DFT results

[HSE06] Ir2Co3Ag (11-20) (space group P3m1), 4.0 Å film: DOS within ~0.2 eV of EF = 0.295 states/eV per atom, spin polarisation of the electronic states near the Fermi level = -6.41 %, largest atomic spin magnetic moment = 2.269 μ_B
[r2SCAN] Ti2WB2 (100) (space group P4/mbm), 9.0 Å film: DOS within ~0.2 eV of EF = 0.545 states/eV per atom
[PBEsol] Sr2CaAg6, (10-10) slab, about 7 Å thick ({11-20} on the underlying hexagonal axes), with Au for the outermost Ag: DOS within ~0.2 eV of EF = 0.310 states/eV per atom
[LDA] RuB2 (space group Pmmn), (110) surface, 9.7 Å film: DOS within ~0.2 eV of EF = 0.361 states/eV per atom